Compound & System & Theory & Remark & Reactive adsorption energy from the gas (negative if exothermic) [eV] \\
\hline
3-hexyne adsorbed on amorphous SiO2 with 2.1 OSiMe3 and 2.1 OH per nm² & coverage 0.69 per nm², reacted: C7H13 (with CH3 from the surface, on Si) & rev-vdW-DF2//r2SCAN+rVV10 & not checked against measurements; one small patch, and a learned potential made the glass; the surface is metastable, as it has a lower form; other products may be lower & -1.50 \\
SiH2 adsorbed on Si(100)-(2×1), with one H on each dimer atom & coverage 0.85 per nm², reacted: its Si on 2 Si, inserted into a surface bond, and in the surface 1 Si-Si bond opened & ωB97M-V//r2SCAN+rVV10 & not checked against measurements; other products may be lower & -2.94 \\